Simulation summary

CaLaInSnO6 in Pc by r²SCAN → shear modulus G 72 GPa, elastic modulus 187 GPa
orthorhombic Au1 Ba1 in No. 63, (111)-oriented surface by r²SCAN → surface energy γ 0.5 J/m^2
monoclinic Cs1 O5 Sc3 in No. 11 by r²SCAN → ΔH$_{f}$ -3.4 eV per atom
HgCd2ZnSe4 in I-42m by HSE → ΔH$_{f}$ -0.7 eV per atom
Al2TiO5 in C2/c by HSE → theoretical minimum direct band gap 4.41 eV
orthorhombic barium orthosilicate, $\mathrm{N_{O}}$ center by the study of a defect (r²SCAN, against HSE06's band edges) → defect formation energy for a midgap Fermi level, minimized over the allowed atomic chemical potentials 1.28 eV
TiNb2S9 in P21/m by r²SCAN+rVV10 → bulk modulus B$_{0}$ 46 GPa
Ca2AgCd3As4 in Pm by r²SCAN → bulk modulus B$_{0}$ 56 GPa
cubic Cu2 Li1 Si1 in No. 225 by r²SCAN → shear modulus G 63.1 GPa, elastic modulus 161 GPa
Lu5MgSc5SiO18 in Cm, (001) surface by r²SCAN (remark: may be polar) → surface energy γ 1.2 J/m^2
Sc2SnTe in P4/nmm by r²SCAN → total magnetic moment per atom 0.0 μ_B/atom
ω-zirconium in No. 191 by r²SCAN → density 6.55 g cm⁻³, E$_{hull}$ (compound itself excluded from the hull) 0 meV/atom, energy of cohesion 5.69 eV per atom, density of states at the Fermi level 0.87 per eV per atom; vs observed: density 6.59 g/cm³ (ω); Zr (P63/mmc): cohesive energy 6.31 eV per atom (heat of atomization)
tetragonal Cu2 Mg1 Zr2 in No. 127, (201)-oriented surface by r²SCAN → WF 3.9 eV
CaPaBi2 in R-3m by r²SCAN (remark: the magnetic order is undecided) → total magnetic moment per atom 0.0 μ_B/atom
trigonal Ga2 Mg2 Se5 in No. 164 by r²SCAN+rVV10 → bulk modulus B$_{0}$ 40 GPa
hexagonal Hf2 K1 N6 Ta3 in No. 187 by r²SCAN → weighted surface energy γ̄ (Wulff shape) 1.12 J/m^2, Wulff area fraction of the main facet family 57 %, ECS flatness 2.07, elongation of the equilibrium morphology 1, particle sphericity from the Wulff construction 0.84, formation energy of a 5-nanometer particle -1.216 eV per atom
orthorhombic Cu1 Li3 O8 Si2 Sr2 in No. 18 by r²SCAN → volume 11 Å³ per atom
triclinic Ba2 Ce1 N6 Ti2 Y1 in No. 2 by r²SCAN → ΔH$_{f}$ -1.6 eV per atom
monoclinic Li1 Se8 Sn4 in No. 12, (22-3)-oriented surface by r²SCAN → WF 5.0 eV
orthorhombic Al1 Co2 Ge1 in No. 51 by r²SCAN → volume 12 Å³ per atom
orthorhombic Mg1 N11 Ni4 Th6 in No. 71 by r²SCAN+rVV10 → volume 13 Å³ per atom
orthorhombic Ge1 Os1 S1 in No. 19 by HSE → theoretical minimum direct band gap 1.60 eV, theoretical band gap with SOC 1.14 eV
orthorhombic Au1 P2 Pb1 Pd1 in No. 63 by r²SCAN → bulk modulus B$_{0}$ 92 GPa
V3(PO4)2 in P21/c by r²SCAN+U → max. atomic moment 2.27 μB, volume magnetization μ$_{0M}$ 0.00 T, ferromagnetic stabilization energy relative to the lowest competing magnetic order -35 meV per magnetic atom